| compound | symmetry | case | theory | result |
|---|---|---|---|---|
| CrFeB4 | P-6m2 | +2% uniaxial strain along [1-100], other dimensions held | DFT (PBEsol) | average distance from each atom to its closest neighbor 1.873 angstrom; shortest Cr nearest-neighbour distance 2.119 angstrom; longest Cr bond length in the first coordination shell 2.147 angstrom |
| Al3PAsSb | Imm2 | on the lattice of Ga3PAsSb | DFT (PBE) | average distance from each atom to its closest neighbor 2.490 angstrom; ⟨d⟩ from the Al site to its 4 NNs 2.524 angstrom |